Task: estimate the HSE06 hybrid DFT result for Pd2Se (space group P6_3/mmc) (fixed Pd2Te cell).
Answer: average DOS within approximately ±0.2 eV of the Fermi level 0.569 states/eV per atom

Q: What does r²SCAN+rVV10 give for TiNi2Al5 (space group Cm)?
A: The average DOS within approximately ±0.2 eV of the Fermi level is 0.415 states/eV per atom.

Task: estimate the HISS result for V4Pt (space group Fmmm) (12 GPa).
Answer: average DOS within approximately ±0.2 eV of the Fermi level 0.653 states/eV per atom

Task: estimate the DFT-LDA result for Hf2VSe4Te2 (space group Cm).
Answer: average DOS within approximately ±0.2 eV of the Fermi level 0.483 states/eV per atom, spin polarisation in the vicinity of the Fermi level 72.79 % and maximum site-projected spin moment 1.413 μB